First-principles data

antimony-doped ZrO<sub>2</sub>, antipolar orthorhombic phase (Pbca), 12.5% of cation sites doped, 3.12% of oxygen sites vacant as compensation (stress-free, Zr<sub>28</sub>Sb<sub>4</sub>O<sub>62</sub> SQS supercell, one configuration) was studied in DFT-r2SCAN (remark: not checked against measurements), where its relative energy with respect to the ferroelectric Pca2_1 phase equals 23.4 meV per formula unit.
Within DFT-r2SCAN, the tin–nitrogen complex (Sn<sub>Hf</sub>–N<sub>i</sub>) in monoclinic hafnium dioxide (charge +3, C1 symmetry, local vibrational mode: the 2nd highest of 2) (remark: its lab check passed, but had no case like this; the structure may be metastable in r2SCAN; may lie within the host's longitudinal optical band) is found to have a change in harmonic vibrational frequency on ¹⁵N labelling of the ¹⁴N atom of the defect of -14.9 cm^-1 and a harmonic wavenumber shift Δν for ¹⁸O-for-¹⁶O substitution at one oxygen atom 1.39 Å from the defect's nitrogen of -9.0 cm^-1.
MoYC<sub>2</sub> (Pnma) (crystal structure from r2SCAN, cell edges b, a, c in order of increasing length) was studied in DFT-r2SCAN, where its a-axis ρ₀λ figure of merit in the constant-mean-free-path approximation equals 28.2 ×10⁻¹⁶ Ω m², its b-axis ρ₀λ figure of merit in the constant-mean-free-path approximation equals 16.7 ×10⁻¹⁶ Ω m², its ρλ along the c axis at constant λ equals 20.4 ×10⁻¹⁶ Ω m² and its ratio λ/⟨σ⟩ of mean free path to direction-averaged conductivity (constant λ) equals 20.8 ×10⁻¹⁶ Ω m².
HfCl4 adsorbed on a full inhibitor layer of trimethylamine (bound by NMe3 → C3H8N* + ½ H2; 3.2 per nm²) on bare (0001) face of ruthenium (10 Pa gas pressure, 1.57 nm² cell) was studied in transition-state theory on r²SCAN+rVV10 (remark: not checked against measurements; it binds more strongly between the inhibitors; rates may be too high at low temperature; with estimated vibrations), where its log10 of the equilibrium fractional coverage of the molecular (non-dissociated) precursor state at 250 °C, ignoring its reactions equals -9.1.
oxygen vacancy near the a-HfO<sub>2</sub>/a-InGaZn<sub>4</sub>O<sub>7</sub> interface (mixed Hf/In/Zn coordination (1/1/2), 0.9 Å inside a-InGaZn<sub>4</sub>O<sub>7</sub> from interface 2) was studied in DFT-HSE06 (remark: one site in one model; the glass itself may hold the carrier; this method missed its lab check), where its (+1/0) charge transition level above the a-InGaZn<sub>4</sub>O<sub>7</sub> VBM equals 1.71 eV, its trap depth below the conduction band of amorphous InGaZn<sub>4</sub>O<sub>7</sub>, +1/0 transition equals 0.76 eV, its (+1/0) charge transition level above the a-HfO<sub>2</sub> VBM equals 1.73 eV and its trap depth below the conduction band of amorphous HfO<sub>2</sub>, +1/0 transition equals 3.82 eV.
The reaction [C2H3O2]* + MoO2Cl2 → Cl* + [C2H3O2]MoO2Cl at a full inhibitor layer of acetic acid (bound by AcOH + OH* → C2H3O2* + H2O; 0.7 per nm²) on SiOCH, modeled as methylated amorphous SiO<sub>2</sub> with 2.8 Si-CH<sub>3</sub> and 1.4 OH per nm² (cell footprint 1.45 nm²) was studied in optB88-vdW//r²SCAN+rVV10 (remark: not checked against measurements; one patch of a glass that a learned potential made; the slab may have a lower form), where its ΔE, separated reactants → adsorbed products equals -0.55 eV and its net reaction energy with reactants and products at infinite separation equals 0.30 eV.
Within rev-vdW-DF2//r²SCAN+rVV10, the reaction O-H* + Hf(NMe2)4 → O-Hf(NMe2)3* + HNMe2 (Hf(NMe2)4 = tetrakis(dimethylamido)hafnium) at a full inhibitor layer of butylphosphonic acid (bound by BuPO3H2 + OH* → PC4H10O3* + H2O; 3.4 per nm²), less one molecule per cell, on amorphous TiO2 with 4.1 OH per nm² (1.46 nm² cell) (remark: not checked against measurements; an unconfirmed saddle; one patch of a glass that a learned potential made; the reference layer relaxed to a lower form) is found to have a transition-state energy referenced to the reactants at infinite separation of 0.41 eV, a transition-state energy relative to the adsorbed state of 1.02 eV and an E<sub>TS</sub>(inhibited) − E<sub>TS</sub>(uninhibited), each at its best site of 2.18 eV.
a parallel bilayer of MoSe2 in AbA BcB stacking (under a vertical pressure of 4 GPa, sites lettered from the bottom, anions in capitals) was studied in optB86b-vdW (remark: not checked against measurements; sensitive to the choice of valence shells), where its vdW gap d<sub>vdW</sub> (atomic plane to atomic plane) equals 2.824 Å.
the ε-TaN(10-11) surface reaction Ta(CH<sub>3</sub>O)<sub>2</sub>(ad) + H(ad) → Ta(CH<sub>3</sub>O)(ad) + CH<sub>3</sub>OH(ad) (N termination) was studied in r²SCAN+rVV10//rev-vdW-DF2 (remark: the same calculation in rev-vdW-DF2 missed its lab check; the saddle is only one stage's, and another may be higher; DFT didn't follow the whole path), where its activation energy E<sub>a</sub> (reference: reactants adsorbed separately) equals 3.04 eV.
MoO2Cl2 adsorbed on a full inhibitor layer of iodoethane (bound by EtI + H* → C2H5* + HI; 4.5 per nm²) on amorphous Al<sub>2</sub>O<sub>3</sub> with 7.2×10¹⁴ OH/cm² (10 Pa gas pressure, 1.11 nm² cell) was studied in transition-state theory on optB88-vdW//r²SCAN+rVV10 (remark: not checked against measurements; one patch of a glass that a learned potential made; the slab has a lower form; with estimated vibrations), where its log10 of the equilibrium fractional coverage of the molecular (non-dissociated) precursor state at 400 °C, ignoring its reactions equals -6.3.
Within ωB97M-V//PBE0-D3(BJ), the gas-phase reaction [Hf(NH2)4]2 → 2 Hf(NH2)4 (remark: not checked against measurements) is found to have a dissociation enthalpy at 298 K of 163.8 kJ mol⁻¹, a reaction free energy at 298 K and 1 bar of 97 kJ mol⁻¹, a reaction free energy at 500 K and 1 bar of 50 kJ mol⁻¹ and a reaction free energy at 700 K and 1 bar of 4 kJ mol⁻¹.
Within PBEsol on r²SCAN geometries, titanium diffusion via vacancies in hafnium mononitride (Fm-3m) (Hf sublattice, paired with V_Hf, rich limits at the elemental references or the onset of spontaneous vacancy formation, other compounds not considered) (remark: the same calculation in r2SCAN missed its lab check; diffusion in real samples may be far faster) is found to have an E<sub>a</sub> for diffusion, equilibrium c<sub>v</sub>, Hf-rich of 6.20 eV and an E<sub>a</sub> for diffusion, equilibrium c<sub>v</sub>, N-rich of 4.30 eV.
Within r²SCAN+rVV10//rev-vdW-DF2, the reaction AlH(N(CH3)2)2* → AlH(N(CH3)2)* + N(CH3)2* on Al-terminated Al3Ti(110) (remark: this method puts whole depositions too far uphill) is found to have a surface reaction energy ΔE, each adsorbate in its own cell of 0.26 eV.
polar orthorhombic (Pca21) ZrO2 with Gd on 12.5% of the cation sites and Ta on 12.5% of the cation sites (stress-free, one quasi-random Zr24Gd4Ta4O64 cell) was studied in DFT-HSE06 (remark: not checked against measurements), where its orientationally averaged ε<sub>∞</sub> equals 4.67.
gaseous AsH2(SMe) (name: (methanethiolato)arsine) was studied in ωB97M-V//ωB97X-D3(BJ), where its S 3p character of the orbital vacated on vertical ionization equals 87 %, its H 1s character of the orbital vacated on vertical ionization equals 11 % and its √⟨r²⟩ of the orbital emptied upon vertical ionization equals 1.5 Å.
an isolated system of one neutral aluminum atom and one neutral molybdenum atom (aluminum projectile, molybdenum target at rest, energies in the laboratory system, classical scattering by the repulsive branch of the lowest state identified) was studied in scalar-relativistic r²SCAN (remark: not checked against measurements), where its nuclear contribution to the stopping cross section at 128 eV equals 164 eV Å², its nuclear contribution to the stopping cross section at 384 eV equals 288 eV Å², its nuclear contribution to the stopping cross section at 1281 eV equals 463 eV Å² and its nuclear contribution to the stopping cross section at 3844 eV equals 659 eV Å².
Within DFT-r2SCAN, interstitial N at the Σ7 (321)[-111] symmetric tilt grain boundary in CsCl-type RuAl (one impurity atom per 1.00 nm²) (remark: not checked against measurements; the host has moments that may be an artifact) is found to have a change in ideal work of separation per segregant atom, Rice-Wang thermodynamic model, segregant at its most favourable site on either fracture surface (negative if embrittling) of -0.77 eV, a change in work of separation per area, solute in the most favourable surface site on either side of the fracture of -0.12 J/m² and a free surface segregation energy E<sub>seg</sub> (bulk RuAl interstitial reference, solute in its lowest-energy site on either fracture surface, exothermic negative) of -1.47 eV.
Within rev-vdW-DF2, atomic hydrogen on Ir(100) (H coverage 1.7 atoms/nm², lowest-energy site) (remark: the real surface reconstructs, unlike this one; not fully relaxed) is found to have a maximum displacement of the host atoms of 0.03 Å and an elastic energy of the host crystal of 0.01 eV.
an isolated Ta adatom on the clean p(2×2) buckled-dimer Si(100) surface was studied in transition-state theory on PBEsol with r²SCAN+rVV10's prefactor (remark: the same calculation in r2SCAN+rVV10 missed its lab check on barriers; assumes that the spin changes freely along the path), where its k<sub>hop</sub> per path along the easiest direction (T = 25 °C) equals 1.7e-30 s⁻¹, its k<sub>hop</sub> per path along the easiest direction (T = 100 °C) equals 5.8e-22 s⁻¹, its k<sub>hop</sub> per path along the easiest direction (T = 250 °C) equals 3.1e-12 s⁻¹ and its k<sub>hop</sub> per path along the easiest direction (T = 400 °C) equals 7.8e-07 s⁻¹.
3C-SiC (space group F-43m) doped with 1.5×10²¹ cm⁻³ Bi occupying 3.12% of the C sites (periodically doped with neutral impurities, r2SCAN cell parameters from before doping, excluding SOC) was studied in LAK on r²SCAN geometries (remark: not checked against measurements; the mass is rough, as the band is strongly mixed), where its band velocity at E<sub>F</sub> normalised to the undoped value after correction for band folding by the dopant array equals 1.05.
the gas-phase reaction ScCp2Et → ScCp2 + Et was studied in a collision-limit estimate on r²SCAN-D4//PBE0-D3(BJ) (remark: not checked against measurements), where its log10(k∞,max/s⁻¹) at 200 °C equals -5.2, its log10(k∞,max/s⁻¹) at 300 °C equals -0.8 and its log10(k∞,max/s⁻¹) at 400 °C equals 2.2.
the gas-phase dissociative electron attachment e⁻ + Si(nPr)Cl3 → Si(nPr)Cl2⁻ + Cl was studied in B2GP-PLYP-D3(BJ)//ωB97X-D3(BJ) (remark: not checked against measurements), where its thermodynamic threshold energy at 0 K equals 2.60 eV.
Within HSE06 on r²SCAN geometries, an O atom (bonded to 1 In, 1 Ga and 1 Zn; 3.97 Å from the defect) at interstitial H (charge +1; as a hydroxyl; nearest metals Zn at 2.3 Å, Ga at 2.4 Å, Zn at 2.4 Å, In at 2.6 Å and Zn at 2.7 Å) in amorphous InGaZnO<sub>4</sub> generated with a cooling rate of 3 K/ps (remark: such values missed their lab check; a learned potential made the glass) is found to have a ¹⁷O quadrupolar coupling constant C_Q of 3.62 MHz.
Within scalar-relativistic r²SCAN, an isolated system of one neutral beryllium atom and one neutral molybdenum atom (lowest electronic state located, positive if the negative end points away from Mo) is found to have an electric dipole moment at an internuclear distance of 0.1 Å of 0.87 D, an electric dipole moment at an internuclear distance of 0.125 Å of 0.83 D, an electric dipole moment at an internuclear distance of 0.15 Å of 0.80 D, an electric dipole moment at an internuclear distance of 0.2 Å of 0.81 D, an electric dipole moment at an internuclear distance of 0.25 Å of 0.90 D and an electric dipole moment at an internuclear distance of 0.3 Å of 0.89 D.
Within optB88-vdW//r²SCAN+rVV10, Mo(CO)6 adsorbed on a full inhibitor layer of CF3COOH (bound by CF3COOH → C2OF3* + O* + ½ H2; 3.4 per nm²) on bare (110) face of tungsten (cell footprint 1.48 nm²) (remark: not checked against measurements) is found to have a molecular ΔE<sub>ads</sub> (negative for binding) of -0.08 eV.
Within DFT-r2SCAN, an additional molybdenum atom in the amorphous TiO<sub>2</sub> matrix (q = +5 e, Fermi level in mid-gap, arithmetic mean over the global-minimum sites of the cells) (remark: not checked against measurements; a learned potential made the glass) is found to have a heat of solution relative to bulk Mo of -4.59 eV and a solution energy relative to an isolated Mo atom of -10.21 eV.
an isolated system of one neutral nitrogen atom and one neutral rhenium atom (ΔE = E<sub>pair</sub> − ΣE_atom, lowest electronic state identified) was studied in scalar-relativistic MP2 (remark: not checked against measurements; lacks spin-orbit coupling, which matters here), where its V(r = 1.4 Å) equals -3.439 eV and its V(r = 1.5 Å) equals -5.305 eV.
the gas-phase dissociative ionization e⁻ + ZrF3(NH2) → ZrF2(NH2) + F⁺ + 2 e⁻ was studied in B2GP-PLYP-D3(BJ)//ωB97X-D3(BJ) (remark: not checked against measurements), where its thermodynamic threshold energy at 0 K equals 24.03 eV.
Within rev-vdW-DF2, the reaction Ir(Cp)* → Ir* + (Cp)* on Si-terminated IrSi(011) (axes b < a < c) (remark: this method missed its lab check; a much lower path may exist; DFT didn't follow the whole path) is found to have an activation energy (E<sub>a</sub>) relative to the adsorbed reactant state of 1.87 eV.
P on Ga's site in CuAu-ordered GaAlAs2 (P-4m2) (an ordered alloy) was studied in DD-RSH-CAM, where its most positive stable charge state equals 2 e and its lowest stable net charge equals -1 e.
the gas-phase dissociative electron attachment e⁻ + BiPh → Bi + Ph⁻ was studied in ωB97M-V//ωB97X-D3(BJ) (remark: not checked against measurements), where its thermodynamic threshold energy at 0 K equals 1.20 eV.
Ni(tmeda)Cl adsorbed on Si-terminated NiSi2(111) (tmeda: tetramethylethylenediamine) was studied in rev-vdW-DF2, where its d(Ni–N) in the adsorbate equals 2.03 Å and its d(Ni–Cl) in the adsorbate equals 2.48 Å.